Computed values

Within DFT-r2SCAN, the recoil ejection of SiCl from the surface of Cl-passivated Si(111) (one Cl per top-layer Si) (recoil group: whole SiCl, direction: outward normal, Si-Si bonds to surface: 3, depth of group's Si below highest atom: 2.06 Å, cell: 1.15 nm², temperature: 0 K) (remark: this method missed its lab check on differences between elements' cohesive energies) is found to have a frozen-atom removal energy (to take neutral SiCl far away with every atom frozen) of 6.14 eV.